W4Se7Te (space group P3m1), -1.2% biaxial strain in the (0001) plane
functional: PBE+D3(BJ)
average volume per atom: 20 Å3/atom

MnFePd3Ni3 (space group Pmm2, No. 25)
functional: PET-OMat-S (machine-learned potential)
Voigt–Reuss–Hill shear modulus: 75.49 GPa
VRH Young's modulus: 194.1 GPa

Cu2CdMnCl6 (space group R3, No. 146)
functional: PBE
average electron effective mass: 0.62 m_e

Hf2ZrSiO8 (space group I-4m2, No. 119), at the lattice parameters of Hf2TiSiO8
functional: r2SCAN
harmonic average of the effective mass of holes over crystal directions: 2.950 m_e